DFT results

TiSi2 (titanium disilicide) [Cmcm], interstitial C atom (C_i), under 1 bar each of CH4 and H2, if no compound forms by DFT-r2SCAN (remark: not checked against measurements) -> log₁₀ solubility of C (C/host atomic ratio) at 100 °C -41.1, log₁₀ solubility of C (C/host atomic ratio) at 400 °C -20.7, log₁₀ solubility of C (C/host atomic ratio) at 800 °C -11.0